Calculated properties

EuGe2-type CaSi₂ by r²SCAN => CIELAB lightness L* 73, a* (CIELAB colour) -3, CIELAB yellow-blue coordinate b* 5, metric chroma C*ab 6
SrCm2F8 (C2/m) by r²SCAN => gap to the next-higher conduction band in the same spin channel 0.00 eV, hole effective mass 28 m0, density of states effective mass of holes 21 m0, effective density of states at the valence band edge at 300 K 2.4e+21 cm^-3, separation of the two highest valence bands in the VBM spin channel 0.00 eV
Rh₂PtInB (P4/mmm) by r²SCAN => formation energy from the elements -0.44 eV atom⁻¹
ordered Sr₁.₅Ca₀.₅NiWO₆ (P1) by r2SCAN+U shifted to the HSE06 gap => refractive index at 589 nm in a direction 48° from the b axis 2.19, n at 589 nm along the indicatrix axis 33° from the crystallographic c axis 2.19, refractive index at 589 nm for light polarized at 34° to a 2.20
CaY₂Ag₃ (P3̄m1) by r²SCAN => real part of the dielectric function at 633 nm -2.8, imaginary part of the dielectric function at 633 nm 4.2
Hf₂Zr₃In (Pmc2₁) by r²SCAN => absorption cross section per unit volume of a small sphere in water from 400 to 700 nm 14 μm²/μm³, absorption cross section per unit volume of a small sphere in water from 700 to 1350 nm 3.8 μm²/μm³
Na₂Ni(SeO₄)₂·2H₂O (P1̄) by r2SCAN+U => net spin moment 0.00 μB/atom
TiO(SeO₄) (C2/c) by r²SCAN => band gap pressure coefficient 21.8 meV/GPa, calculated V(dE_g/dV) -1.06 eV, calculated slope of the minimum direct gap vs. ln(V/V0) -0.91 eV, B 48.6 GPa
Ta₃NiB₇ (Cmcm) by r²SCAN => V/N 9.0 Å3/atom
Y3Fe8Co (R-3m) by r²SCAN => partial DOS of Y 4d states at EF per eV and Y atom 0.32, partial DOS of Fe 3d states at EF per eV and Fe atom 0.40, partial DOS of Co 3d states at EF per eV and Co atom 0.18
Ag₂HfF₇ (C2/c) by r²SCAN => V/N 11.9 Å3/atom
VSbSe₃ (Pnma) by r2SCAN+rVV10 => occupied Se 4p band centre relative to the VBM -3.13 eV
Ag₂CdCl₄ (I4̄2m) by r2SCAN+rVV10 => principal EFG component Vzz at the Ag site -4.62 ×10²¹ V/m², EFG asymmetry parameter η at the Ag site 0.00, principal EFG component Vzz at the Cd site -0.055 ×10²¹ V/m², EFG asymmetry parameter η at the Cd site 0.00, principal EFG component Vzz at the Cl site 7.63 ×10²¹ V/m², EFG asymmetry parameter η at the Cl site 0.52
KGdMgTe₃ (Cmcm) by r2SCAN+rVV10 shifted to the HSE06 gap => na(589 nm) 2.86, real part of the refractive index for E ∥ b at 589 nm 2.61, refractive index at 589 nm for light polarized along c 2.75
PuTiO₃Cl (C2/m) by r2SCAN+U => mean Bader atomic volume of plutonium 18.9 Å3, mean Bader atomic volume of titanium 7.0 Å3, mean Bader atomic volume of oxygen 13.9 Å3, mean Bader atomic volume of chlorine 27.9 Å3
Tl₃Sm₂ErSe₆ (C2/m) by r2SCAN+rVV10 => minimum Er–Se interatomic distance 2.84 angstrom, minimum Sm–Se interatomic distance 2.92 angstrom, minimum Tl–Se interatomic distance 3.28 angstrom